At the LAK level, fcc molybdenum (remark: doubtful: the cell is unstable against strain in DFT) shows an elastic constant C11 of 29.65 GPa, an elastic constant C12 of 325.7 GPa and an elastic constant C44 of -102.2 GPa. At the GGA-PBE level, silicon(IV) oxide in C2, no. 5 (-0.75% biaxial strain in the (001) plane) shows an a-axis length of 7.606 angstrom, a b lattice parameter of 11.98 angstrom, a unit-cell parameter c of 4.977 angstrom, a calculated density of 1.917 g/cc, a mean nearest-neighbour (NN) spacing of 1.625 angstrom and a shortest Si–neighbor distance in the first coordination shell of 1.613 angstrom. Measurements on unstrained SiO2 (tridymite, orthorhombic) find a density of 2.27 g/cm³. According to GGA-PBEsol, Sn2GeTe3 in P-3m1, no. 164 (+2% biaxial strain in the (11-20) plane) has a mean atomic volume of 30.0 Å³ per atom. According to GGA-PBEsol, SeMoO6 in P4/mmm, no. 123 (at 2.5 GPa) has a mean atomic volume of 12.6 Å³ per atom. According to PET-OMat-S (machine-learned potential), ordered Mg0.375Zn0.625S0.125Se0.875 in Pm, no. 6 (+1.5% biaxial strain in the (010) plane) has a mean atomic volume of 24.8 Å³ per atom. At the SevenNet-l3i5 (machine-learned potential) level, Ba2SrSn3O9 in P4/mmm shows a mean atomic volume of 14.4 Å³ per atom. According to GGA-PBEsol, CaMgZn4As4 in P2/m, no. 10 (-2.4% biaxial strain in the (001) plane) (remark: without LO-TO splitting) has a highest phonon wavenumber at q = 0 (without LO–TO splitting) of 242 cm^-1. At the GGA-PBEsol level, Sc4YN5 in I4/mmm, no. 139 shows a calculated density of 4.737 g/cc, a mean nearest-neighbour (NN) spacing of 2.213 angstrom, an a-axis length of 3.232 angstrom, a unit-cell parameter c of 22.74 angstrom and a mean Y-site bond distance (CN = 6) of 2.318 angstrom. At the GGA-PBEsol level, CaCeFe2O6 in R32 shows a mean atomic volume of 10.6 Å³ per atom. According to GGA-PBE, Fe4Co3Ni in Cmmm, no. 65 has an enthalpy of formation of -0.02 eV/atom. According to GGA-PBEsol, Mn3Ni in Pm-3m (remark: doubtful) has an elastic constant C44 of 216.3 GPa, a Poisson's ratio (Voigt–Reuss–Hill average) of 0.274, an aggregate compressional wave velocity V_P of 7.491 km s⁻¹, a v_t (polycrystal) of 4.178 km s⁻¹ and a Debye temperature Θ_D from the average sound velocity of 637.4 K. According to GGA-PBE, PbGe2SiS5 in Cm, no. 8 has a calculated minimum direct band gap of 1.169 eV.